V3IrNi3Si5 (space group R3m) / MACE-MPA-0 (machine-learned potential) / average volume per atom 14.2 Å3/atom
triclinic C4H12F4O2Se2Sn2 (space group No. 2), under uniaxial strain of -2.4% in the [100] direction / r2SCAN+D3(BJ)-ATM / average volume per atom 11.7 Å3/atom
Ca8Pd (space group Fm-3m) / vdW-DF-cx / average volume per atom 37.9 Å3/atom
NiAu2 (space group C2/m), at 8 GPa / r2SCAN (remark: doubtful) / average volume per atom 14.6 Å3/atom